Calculated properties

At the LC-ωPBE-D3(BJ)/SMD//B3LYP-D4 level, the Si(NHSiH3)(OH)2-NHSiH3 + H2O reaction in aqueous solution (Si–N cleavage, silicon nitride cluster model) (neat H₂O, associative path, 3 added explicit H₂O) (remark: this method missed its lab check) shows a Gibbs energy of the reactant complex relative to the separated reactants (25 °C) of 12.9 kJ/mol, a Gibbs energy of the first transition state relative to the separated reactants (Si-O forms and 2 H transfers, 25 °C) of 90.6 kJ/mol, a Gibbs energy of the first intermediate relative to the separated reactants (adduct, 25 °C) of 90.6 kJ/mol, a Gibbs energy of the second transition state relative to the separated reactants (H transfer, 25 °C) of 91.7 kJ/mol, a Gibbs energy of the second intermediate relative to the separated reactants (adduct, 25 °C) of 24.5 kJ/mol and a Gibbs energy of the product complex relative to the separated reactants (25 °C) of -11.1 kJ/mol.
According to ωB97M-V/C-PCM//B3LYP-D4, the aqueous oxidation of the Ge-H bond of GeH(GeH3)2-H (a cluster model of germanium) by H2O2 with HF (3 further explicit waters, etchant at 1 mol/L, its parts already together, one-step oxidation) (remark: this method missed its lab check) has a Gibbs energy of the reactant complex relative to the separated reactants (25 °C) of 43.2 kJ/mol and a Gibbs energy of the product complex relative to the separated reactants (25 °C) of -330.1 kJ/mol.
At the ωB97M-V/SMD//B3LYP-D4 level, the aqueous cleavage of the Si-O bond of Si(CH2Cl)(OH)2-OSiH3 (a cluster model of a low-k film or a silane's monolayer) by water (helped by H3PO4) (associative pathway, 3 additional explicit waters, etchant concentration 1 mol/L) (remark: this method missed its lab check) shows a Gibbs energy of the reactant complex relative to the separated reactants (25 °C) of 16.6 kJ/mol, a Gibbs energy of the intermediate relative to the separated reactants (adduct, 25 °C) of 90.8 kJ/mol and a Gibbs energy of the product complex relative to the separated reactants (25 °C) of 34.9 kJ/mol.
According to ωB97M-V/C-PCM//B3LYP-D4, aqueous Si-O scission with HF2⁻ as the etching species (SiF3-OSi(OH)3 cluster for SiO2) (associative pathway, 3 additional explicit waters, etchant concentration 1 mol/L) (remark: this method missed its lab check) has a Gibbs energy of the reactant complex relative to the separated reactants (25 °C) of 2.2 kJ/mol, a Gibbs energy of the first transition state relative to the separated reactants (Si-F forms and H transfer, 25 °C) of 6.5 kJ/mol, a Gibbs energy of the first intermediate relative to the separated reactants (adduct, 25 °C) of -31.6 kJ/mol, a Gibbs energy of the second transition state relative to the separated reactants (Si-F forms and H transfer, 25 °C) of -7.6 kJ/mol, a Gibbs energy of the second intermediate relative to the separated reactants (adduct, 25 °C) of -21.1 kJ/mol and a Gibbs energy of the third intermediate relative to the separated reactants (adduct, 25 °C) of -43.5 kJ/mol.
At the ωB97M-V/C-PCM//B3LYP-D4 level, neutral aqueous hydrolysis of the Si–N linkage in a Si(OSiH3)2(OH)-NHSiH3 cluster representing silicon oxynitride (neat H₂O, associative path, 3 added explicit H₂O) (remark: this method missed its lab check) shows a Gibbs energy of the reactant complex relative to the separated reactants (25 °C) of 10.5 kJ/mol, a Gibbs energy of the first transition state relative to the separated reactants (Si-O forms, 25 °C) of 52.6 kJ/mol, a Gibbs energy of the first intermediate relative to the separated reactants (adduct, 25 °C) of 52.7 kJ/mol, a Gibbs energy of the second intermediate relative to the separated reactants (adduct, 25 °C) of 92.1 kJ/mol, a Gibbs energy of the third intermediate relative to the separated reactants (adduct, 25 °C) of 27.1 kJ/mol and a Gibbs energy of the product complex relative to the separated reactants (25 °C) of -15.2 kJ/mol.
At the r2SCAN-D4/SMD//B3LYP-D4 level, Si nitride Si-N bond cleavage by OH⁻ (Si(NHSiH3)2(NH2)-NHSiH3 cluster, aqueous phase) (associative pathway, 3 additional explicit waters, etchant concentration 1 mol/L) (remark: this method missed its lab check) shows a Gibbs energy of the reactant complex relative to the separated reactants (25 °C) of 25.0 kJ/mol, a Gibbs energy of the first transition state relative to the separated reactants (Si-O forms, 25 °C) of 50.4 kJ/mol, a Gibbs energy of the first intermediate relative to the separated reactants (adduct, 25 °C) of 27.3 kJ/mol, a Gibbs energy of the second transition state relative to the separated reactants (H transfer, 25 °C) of 43.6 kJ/mol, a Gibbs energy of the second intermediate relative to the separated reactants (adduct, 25 °C) of 44.4 kJ/mol and a Gibbs energy of the product complex relative to the separated reactants (25 °C) of -33.6 kJ/mol.
At the r2SCAN-D4/SMD//B3LYP-D4 level, the aqueous cleavage of the Ge-Si bond of Ge(OSiH3)2(SiH3)-SiH3 (a cluster model of SiGe under its native oxide) by water (3 further explicit waters, in pure water, direct path with no adduct) (remark: this method missed its lab check) shows a Gibbs energy of the reactant complex relative to the separated reactants (25 °C) of 18.7 kJ/mol, a Gibbs energy of the first transition state relative to the separated reactants (Ge-O forms, Ge-Si breaks and H transfer, 25 °C) of 149.2 kJ/mol, a Gibbs energy of the intermediate relative to the separated reactants (with the bond broken and a new group on the center, 25 °C) of 141.4 kJ/mol and a Gibbs energy of the product complex relative to the separated reactants (25 °C) of -5.1 kJ/mol.
According to PBE0-D3(BJ)/SMD//B3LYP-D4, aqueous Si-Ge scission with HF2⁻ as the etching species (Si(OH)3-GeH3 cluster for SiGe) (associative pathway, 3 additional explicit waters, etchant concentration 1 mol/L) (remark: this method missed its lab check) has a Gibbs energy of the reactant complex relative to the separated reactants (25 °C) of 8.3 kJ/mol, a Gibbs energy of the first transition state relative to the separated reactants (Si-F forms and H transfer, 25 °C) of 47.5 kJ/mol, a Gibbs energy of the first intermediate relative to the separated reactants (adduct, 25 °C) of 34.3 kJ/mol, a Gibbs energy of the second transition state relative to the separated reactants (Si-Ge breaks and H transfer, 25 °C) of 44.3 kJ/mol, a Gibbs energy of the second intermediate relative to the separated reactants (with the bond broken and a new group on the center, 25 °C) of 17.7 kJ/mol and a Gibbs energy of the product complex relative to the separated reactants (25 °C) of -84.0 kJ/mol.
At the ωB97M-V/SMD//B3LYP-D4 level, the wet-etch step in which aqueous NH2OH, reacting through its O, breaks the Si-O bond of Si(OSiH3)F2-OSiH3 (cluster model for SiO2) (associative pathway, 3 additional explicit waters, etchant concentration 1 mol/L) (remark: this method missed its lab check) shows a Gibbs energy of the reactant complex relative to the separated reactants (25 °C) of 24.2 kJ/mol, a Gibbs energy of the first transition state relative to the separated reactants (Si-O forms, 25 °C) of 35.5 kJ/mol, a Gibbs energy of the first intermediate relative to the separated reactants (adduct, 25 °C) of 2.0 kJ/mol, a Gibbs energy of the second transition state relative to the separated reactants (Si-O forms, 25 °C) of 21.9 kJ/mol, a Gibbs energy of the second intermediate relative to the separated reactants (adduct, 25 °C) of 17.3 kJ/mol and a Gibbs energy of the third transition state relative to the separated reactants (3 H transfers, 25 °C) of 49.5 kJ/mol.
At the PBE0-D3(BJ)/SMD//B3LYP-D4 level, the aqueous cleavage of the Sc-N bond of Sc(OH)2(H2O)-NHSc(OH)2(H2O) (a cluster model of ScN) by HCl (3 further explicit waters, etchant at 1 mol/L, its parts already together, a path on which the metal first binds the new group) (remark: this method missed its lab check; includes the metal's uptake of water; the metal may hold too few waters; forms with a further bridge, which can be much lower, were left out) shows a Gibbs energy of the reactant complex relative to the separated reactants (25 °C) of -105.4 kJ/mol, a Gibbs energy of the first transition state relative to the separated reactants (Sc-Cl forms, 25 °C) of -64.7 kJ/mol, a Gibbs energy of the intermediate relative to the separated reactants (with the bond whole and a new group other than water on the metal, 25 °C) of -104.2 kJ/mol, a Gibbs energy of the second transition state relative to the separated reactants (Sc-N breaks and H transfer, 25 °C) of -51.1 kJ/mol and a Gibbs energy of the product complex relative to the separated reactants (25 °C) of -140.6 kJ/mol.
At the LC-ωPBE-D3(BJ)/SMD//B3LYP-D4 level, Si nitride Si-N bond cleavage by HF2⁻ (Si(NH2)2(OH)-N(SiH3)2 cluster, aqueous phase) (associative pathway, 3 additional explicit waters, etchant concentration 1 mol/L) (remark: this method missed its lab check) shows a Gibbs energy of the reactant complex relative to the separated reactants (25 °C) of 15.4 kJ/mol, a Gibbs energy of the first transition state relative to the separated reactants (Si-F forms, 25 °C) of 38.5 kJ/mol, a Gibbs energy of the first intermediate relative to the separated reactants (adduct, 25 °C) of -13.7 kJ/mol, a Gibbs energy of the second intermediate relative to the separated reactants (adduct, 25 °C) of 29.3 kJ/mol, a Gibbs energy of the third transition state relative to the separated reactants (H transfer, 25 °C) of 45.3 kJ/mol and a Gibbs energy of the third intermediate relative to the separated reactants (adduct, 25 °C) of 38.3 kJ/mol.
At the ωB97M-V/SMD//B3LYP-D4 level, In–P bond cleavage in InCl2(H2O)-PH2 (a cluster model of InP) by HF in aqueous solution (3 additional explicit waters, etchant concentration 1 mol/L, via initial coordination of the entering group to the metal) (remark: this method missed its lab check; includes the metal's uptake of water; the metal may hold too few waters) shows a Gibbs energy of the reactant complex relative to the separated reactants (25 °C) of 11.1 kJ/mol, a Gibbs energy of the first transition state relative to the separated reactants (In-F forms and H transfer, 25 °C) of 30.4 kJ/mol, a Gibbs energy of the first intermediate relative to the separated reactants (with the bond whole and a new group other than water on the metal, 25 °C) of 16.9 kJ/mol, a Gibbs energy of the second transition state relative to the separated reactants (H transfer, 25 °C) of 66.2 kJ/mol, a Gibbs energy of the second intermediate relative to the separated reactants (with the bond whole and a new group other than water on the metal, 25 °C) of -0.7 kJ/mol and a Gibbs energy of the third transition state relative to the separated reactants (In-P breaks, 25 °C) of 11.0 kJ/mol.
At the DLPNO-CCSD(T)/CBS//B3LYP-D4 plus ωB97M-V/SMD solvation level, the Si(NH2)2F-NHSiH3 + H2O reaction in aqueous solution (Si–N cleavage, silicon nitride cluster model) (neat H₂O, associative path, 3 added explicit H₂O) (remark: this method missed its lab check) shows a Gibbs energy of the reactant complex relative to the separated reactants (25 °C) of 20.3 kJ/mol, a Gibbs energy of the first transition state relative to the separated reactants (Si-O forms, 25 °C) of 47.5 kJ/mol, a Gibbs energy of the first intermediate relative to the separated reactants (adduct, 25 °C) of 46.3 kJ/mol, a Gibbs energy of the second transition state relative to the separated reactants (3 H transfers, 25 °C) of 74.7 kJ/mol, a Gibbs energy of the second intermediate relative to the separated reactants (adduct, 25 °C) of -24.4 kJ/mol and a Gibbs energy of the third transition state relative to the separated reactants (H transfer, 25 °C) of 34.1 kJ/mol.
At the ωB97M-V/C-PCM//B3LYP-D4 level, the aqueous oxidation of the Ga-P bond of GaCl2(H2O)-PH2 (a cluster model of GaP) by H2O2 (3 further explicit waters, etchant at 1 mol/L, multistep oxidation) (remark: this method missed its lab check; includes the metal's uptake of water; the metal may hold too few waters) shows a Gibbs energy of the reactant complex relative to the separated reactants (25 °C) of 5.6 kJ/mol, a Gibbs energy of the first intermediate relative to the separated reactants (with the bond whole and no new group other than water on the metal after the oxidant has split, 25 °C) of -329.5 kJ/mol, a Gibbs energy of the second intermediate relative to the separated reactants (with the bond whole and no new group other than water on the metal after the oxidant has split, 25 °C) of -317.2 kJ/mol, a Gibbs energy of the third transition state relative to the separated reactants (Ga-O forms, 25 °C) of -313.1 kJ/mol, a Gibbs energy of the third intermediate relative to the separated reactants (with the bond whole and a new group other than water on the metal after the oxidant has split, 25 °C) of -317.9 kJ/mol and a Gibbs energy of the fourth transition state relative to the separated reactants (Ga-P breaks, 25 °C) of -314.7 kJ/mol.
At the ωB97M-V/C-PCM//B3LYP-D4 level, Si–Si bond breaking by HF attack on SiH2(SiH3)-SiH3 in water (cluster model for Si) (direct reaction in 1 M etchant without forming an adduct, 3 extra explicit solvent waters) (remark: this method missed its lab check) shows a Gibbs energy of the reactant complex relative to the separated reactants (25 °C) of 35.2 kJ/mol, a Gibbs energy of the transition state relative to the separated reactants (Si-F forms, Si-Si breaks and 3 H transfers, 25 °C) of 113.1 kJ/mol and a Gibbs energy of the product complex relative to the separated reactants (25 °C) of -47.4 kJ/mol.
At the ωB97M-V/C-PCM//B3LYP-D4 level, Si nitride Si-N bond cleavage by HF2⁻ (Si(NH2)2F-NHSiH3 cluster, aqueous phase) (associative pathway, 6 additional explicit waters, etchant concentration 1 mol/L) (remark: this method missed its lab check) shows a Gibbs energy of the reactant complex relative to the separated reactants (25 °C) of 38.4 kJ/mol, a Gibbs energy of the first transition state relative to the separated reactants (Si-F forms, 25 °C) of 55.1 kJ/mol, a Gibbs energy of the first intermediate relative to the separated reactants (adduct, 25 °C) of -19.0 kJ/mol, a Gibbs energy of the second intermediate relative to the separated reactants (adduct, 25 °C) of 27.2 kJ/mol, a Gibbs energy of the third transition state relative to the separated reactants (H transfer, 25 °C) of 37.4 kJ/mol and a Gibbs energy of the third intermediate relative to the separated reactants (adduct, 25 °C) of 14.6 kJ/mol.
According to DLPNO-CCSD(T)/CBS//B3LYP-D4 plus ωB97M-V/SMD solvation, the oxidation of the Si-Si bond in the silicon cluster model SiH2(OH)-SiH2OH by H2O2 in aqueous solution (multistep oxidation in 1 M etchant with 3 extra explicit solvent waters) (remark: this method missed its lab check) has a Gibbs energy of the reactant complex relative to the separated reactants (25 °C) of 22.8 kJ/mol, a Gibbs energy of the first intermediate relative to the separated reactants (adduct, 25 °C) of 96.8 kJ/mol, a Gibbs energy of the second intermediate relative to the separated reactants (adduct, 25 °C) of 39.5 kJ/mol, a Gibbs energy of the third transition state relative to the separated reactants (2 Si-O bonds form, Si-Si breaks, O-O breaks and 2 H transfers, 25 °C) of 82.6 kJ/mol and a Gibbs energy of the product complex relative to the separated reactants (25 °C) of -567.7 kJ/mol.
At the ωB97M-V/C-PCM//B3LYP-D4 level, H3PO4 attack on cluster-modeled low-k organosilicate (Si(CH3)2(OH)-OSiH3) in water with Si-O bond rupture (direct reaction in 1 M etchant without forming an adduct, 3 extra explicit solvent waters) (remark: this method missed its lab check) shows a Gibbs energy of the reactant complex relative to the separated reactants (25 °C) of 17.3 kJ/mol, a Gibbs energy of the transition state relative to the separated reactants (Si-O forms, Si-O breaks and 2 H transfers, 25 °C) of 100.4 kJ/mol and a Gibbs energy of the product complex relative to the separated reactants (25 °C) of 15.4 kJ/mol.
According to ωB97M-V/SMD//B3LYP-D4, the aqueous cleavage of the Si-F bond of Si(OSiH3)2(OH)-F (a cluster model of fluorinated SiO2) by water (3 further explicit waters, in pure water, associative path) (remark: this method missed its lab check) has a Gibbs energy of the reactant complex relative to the separated reactants (25 °C) of 15.0 kJ/mol, a Gibbs energy of the first transition state relative to the separated reactants (Si-O forms, 25 °C) of 37.8 kJ/mol, a Gibbs energy of the first intermediate relative to the separated reactants (adduct, 25 °C) of 31.1 kJ/mol, a Gibbs energy of the second transition state relative to the separated reactants (3 H transfers, 25 °C) of 58.1 kJ/mol, a Gibbs energy of the second intermediate relative to the separated reactants (adduct, 25 °C) of 53.1 kJ/mol and a Gibbs energy of the third transition state relative to the separated reactants (Si-F breaks and 2 H transfers, 25 °C) of 64.7 kJ/mol.
At the r2SCAN-D4/SMD//B3LYP-D4 level, the Si–Cl bond-breaking reaction of Si(OH)3-Cl with HF in water (direct reaction in 1 M etchant without forming an adduct, 3 extra explicit solvent waters) (remark: this method missed its lab check) shows a Gibbs energy of the reactant complex relative to the separated reactants (25 °C) of 11.1 kJ/mol, a Gibbs energy of the transition state relative to the separated reactants (Si-F forms, Si-Cl breaks and 2 H transfers, 25 °C) of 41.0 kJ/mol and a Gibbs energy of the product complex relative to the separated reactants (25 °C) of -40.2 kJ/mol.
At the ωB97M-V/SMD//B3LYP-D4 level, Ga–As bond cleavage in Ga(OH)2(H2O)-AsH2 (a cluster model of GaAs) by HBr in aqueous solution (3 extra explicit H2O, [preassociated etchant] = 1 M, via initial coordination of the entering group to the metal) (remark: this method missed its lab check; includes the metal's uptake of water; the metal may hold too few waters) shows a Gibbs energy of the reactant complex relative to the separated reactants (25 °C) of -28.2 kJ/mol, a Gibbs energy of the first transition state relative to the separated reactants (Ga-Br forms, 25 °C) of -14.2 kJ/mol, a Gibbs energy of the first intermediate relative to the separated reactants (with the bond whole and a new group other than water on the metal, 25 °C) of -44.6 kJ/mol, a Gibbs energy of the second transition state relative to the separated reactants (H transfer, 25 °C) of 34.0 kJ/mol, a Gibbs energy of the second intermediate relative to the separated reactants (with the bond whole and a new group other than water on the metal, 25 °C) of -5.7 kJ/mol and a Gibbs energy of the product complex relative to the separated reactants (25 °C) of -29.4 kJ/mol.
According to r2SCAN-D4/SMD//B3LYP-D4, the aqueous oxidation of the Si-Si bond of Si(OSiH3)(SiH3)2-SiH3 (a cluster model of silicon under its native oxide) by H2O2 (multistep oxidation in 1 M etchant with 3 extra explicit solvent waters) (remark: this method missed its lab check) has a Gibbs energy of the reactant complex relative to the separated reactants (25 °C) of 28.9 kJ/mol, a Gibbs energy of the intermediate relative to the separated reactants (adduct, 25 °C) of 72.2 kJ/mol, a Gibbs energy of the second transition state relative to the separated reactants (Si-O forms, Si-Si breaks, O-O breaks and H transfer, 25 °C) of 60.5 kJ/mol and a Gibbs energy of the product complex relative to the separated reactants (25 °C) of -478.3 kJ/mol.
According to LC-ωPBE-D3(BJ)/SMD//B3LYP-D4, Mo–O bond cleavage in MoO2(OH)-OMoO2OH (a cluster model of MoO3) by HCl in aqueous solution (3 extra explicit H2O, [preassociated etchant] = 1 M, via initial coordination of the entering group to the metal) (remark: this method missed its lab check; includes the metal's uptake of water; the metal may hold too few waters; forms with a further bridge, which can be much lower, were left out) has a Gibbs energy of the reactant complex relative to the separated reactants (25 °C) of 2.4 kJ/mol, a Gibbs energy of the first transition state relative to the separated reactants (Mo-Cl forms, 25 °C) of 20.9 kJ/mol, a Gibbs energy of the first intermediate relative to the separated reactants (with the bond whole and a new group other than water on the metal, 25 °C) of -16.8 kJ/mol, a Gibbs energy of the second transition state relative to the separated reactants (H transfer, 25 °C) of 16.4 kJ/mol, a Gibbs energy of the second intermediate relative to the separated reactants (with the bond whole and a new group other than water on the metal, 25 °C) of 16.6 kJ/mol and a Gibbs energy of the third transition state relative to the separated reactants (Mo-O breaks, 25 °C) of 72.3 kJ/mol.
At the PBE0-D3(BJ)/SMD//B3LYP-D4 level, Si–Si bond breaking by H3PO4 attack on SiH2(SiH3)-SiH3 in water (cluster model for Si) (direct reaction in 1 M etchant without forming an adduct, 3 extra explicit solvent waters) (remark: this method missed its lab check) shows a Gibbs energy of the reactant complex relative to the separated reactants (25 °C) of 29.0 kJ/mol, a Gibbs energy of the transition state relative to the separated reactants (Si-O forms, Si-Si breaks and 2 H transfers, 25 °C) of 132.5 kJ/mol and a Gibbs energy of the product complex relative to the separated reactants (25 °C) of -23.5 kJ/mol.
According to ωB97M-V/C-PCM//B3LYP-D4, OH⁻ attack on SiH(SiH3)2-H (a cluster representing silicon) with Si–H cleavage in water (associative pathway, 2 additional explicit waters, etchant concentration 1 mol/L) (remark: this method missed its lab check) has a Gibbs energy of the reactant complex relative to the separated reactants (25 °C) of 37.1 kJ/mol, a Gibbs energy of the first transition state relative to the separated reactants (Si-O forms, 25 °C) of 27.5 kJ/mol, a Gibbs energy of the first intermediate relative to the separated reactants (adduct, 25 °C) of 10.4 kJ/mol, a Gibbs energy of the second intermediate relative to the separated reactants (with the bond broken and a new group on the center, 25 °C) of 41.1 kJ/mol and a Gibbs energy of the product complex relative to the separated reactants (25 °C) of -66.0 kJ/mol.
At the LC-ωPBE-D3(BJ)/SMD//B3LYP-D4 level, solution-phase Ge–H scission by HF (germanium model cluster Ge(GeH3)2(OH)–H, water as solvent) (direct reaction in 1 M etchant without forming an adduct, 3 extra explicit solvent waters) (remark: this method missed its lab check) shows a Gibbs energy of the reactant complex relative to the separated reactants (25 °C) of 17.2 kJ/mol, a Gibbs energy of the transition state relative to the separated reactants (Ge-F forms, Ge-H breaks and H transfer, 25 °C) of 130.6 kJ/mol and a Gibbs energy of the product complex relative to the separated reactants (25 °C) of -4.3 kJ/mol.
According to LC-ωPBE-D3(BJ)/SMD//B3LYP-D4, the cleavage of the Si–N bond in the silicon nitride model cluster Si(OH)3-NHSiH3 by aqueous OH⁻ in the presence of N(CH3)4⁺ (explicit solvation by 3 extra waters, 1 molar etchant in preassociated form, associative channel) (remark: this method missed its lab check) has a Gibbs energy of the reactant complex relative to the separated reactants (25 °C) of -16.6 kJ/mol, a Gibbs energy of the first transition state relative to the separated reactants (Si-O forms, 25 °C) of 35.1 kJ/mol, a Gibbs energy of the first intermediate relative to the separated reactants (adduct, 25 °C) of 2.5 kJ/mol, a Gibbs energy of the second transition state relative to the separated reactants (H transfer, 25 °C) of 41.7 kJ/mol, a Gibbs energy of the second intermediate relative to the separated reactants (adduct, 25 °C) of 30.7 kJ/mol and a Gibbs energy of the product complex relative to the separated reactants (25 °C) of -37.1 kJ/mol.
At the ωB97M-V/C-PCM//B3LYP-D4 level, the aqueous cleavage of the Si-O bond of Si(OSiH3)2(OCH3)-OSiH3 (a cluster model of SiO2) by HF2⁻ (3 further explicit waters, etchant at 1 mol/L, associative path) (remark: this method missed its lab check) shows a Gibbs energy of the reactant complex relative to the separated reactants (25 °C) of 31.8 kJ/mol, a Gibbs energy of the first transition state relative to the separated reactants (Si-F forms, 25 °C) of 56.5 kJ/mol, a Gibbs energy of the intermediate relative to the separated reactants (adduct, 25 °C) of 33.3 kJ/mol, a Gibbs energy of the second transition state relative to the separated reactants (Si-O breaks and H transfer, 25 °C) of 63.3 kJ/mol and a Gibbs energy of the product complex relative to the separated reactants (25 °C) of 16.7 kJ/mol.
At the LC-ωPBE-D3(BJ)/SMD//B3LYP-D4 level, the aqueous cleavage of the Si-O bond of Si(OH)2-O in the ring Si(OH)2O(Si(OH)2O)3 (a cluster model of SiO2) by water (neat H₂O, associative path, 3 added explicit H₂O) (remark: this method missed its lab check) shows a Gibbs energy of the reactant complex relative to the separated reactants (25 °C) of -9.6 kJ/mol, a Gibbs energy of the first transition state relative to the separated reactants (Si-O forms, 25 °C) of 44.3 kJ/mol, a Gibbs energy of the first intermediate relative to the separated reactants (adduct, 25 °C) of 36.6 kJ/mol, a Gibbs energy of the second intermediate relative to the separated reactants (adduct, 25 °C) of 69.1 kJ/mol, a Gibbs energy of the third transition state relative to the separated reactants (H transfer, 25 °C) of 71.2 kJ/mol and a Gibbs energy of the third intermediate relative to the separated reactants (adduct, 25 °C) of 63.0 kJ/mol.
At the ωB97M-V/C-PCM//B3LYP-D4 level, aqueous-phase acidic hydrolysis of the silicon–nitrogen bond by H3O⁺ in silicon nitride modeled as the Si(NHSiH3)(NH2)2-NHSiH3 cluster (associative pathway, 3 additional explicit waters, etchant concentration 1 mol/L) (remark: this method missed its lab check) shows a Gibbs energy of the reactant complex relative to the separated reactants (25 °C) of -18.0 kJ/mol, a Gibbs energy of the first transition state relative to the separated reactants (Si-O forms, 25 °C) of -2.9 kJ/mol, a Gibbs energy of the first intermediate relative to the separated reactants (adduct, 25 °C) of -13.1 kJ/mol, a Gibbs energy of the second transition state relative to the separated reactants (3 H transfers, 25 °C) of 6.8 kJ/mol, a Gibbs energy of the second intermediate relative to the separated reactants (adduct, 25 °C) of -55.4 kJ/mol and a Gibbs energy of the third intermediate relative to the separated reactants (adduct, 25 °C) of 10.5 kJ/mol.
At the r2SCAN-D4/SMD//B3LYP-D4 level, the cleavage of the Si-N bond in SiF3-NHSiH3 (a Si3N4 model cluster) by aqueous F⁻ (1 further explicit water, etchant at 1 mol/L, associative path) (remark: this method missed its lab check; with so few waters the separated reactants lie too high, so the etchant seems too reactive) shows a Gibbs energy of the reactant complex relative to the separated reactants (25 °C) of -4.7 kJ/mol, a Gibbs energy of the first transition state relative to the separated reactants (Si-F forms, 25 °C) of 2.4 kJ/mol, a Gibbs energy of the first intermediate relative to the separated reactants (adduct, 25 °C) of -77.6 kJ/mol, a Gibbs energy of the second transition state relative to the separated reactants (Si-O forms and H transfer, 25 °C) of -18.0 kJ/mol, a Gibbs energy of the second intermediate relative to the separated reactants (adduct, 25 °C) of -88.6 kJ/mol and a Gibbs energy of the third transition state relative to the separated reactants (Si-N breaks, 25 °C) of -73.2 kJ/mol.
At the PBE0-D3(BJ)/SMD//B3LYP-D4 level, the reaction of aqueous HF with Si(GeH3)F2-H (a cluster model of SiGe) that breaks the Si-H bond (associative pathway, 3 additional explicit waters, etchant concentration 1 mol/L) (remark: this method missed its lab check) shows a Gibbs energy of the reactant complex relative to the separated reactants (25 °C) of 29.8 kJ/mol, a Gibbs energy of the intermediate relative to the separated reactants (adduct, 25 °C) of 16.7 kJ/mol, a Gibbs energy of the second transition state relative to the separated reactants (Si-H breaks and H transfer, 25 °C) of 50.3 kJ/mol and a Gibbs energy of the product complex relative to the separated reactants (25 °C) of -61.5 kJ/mol.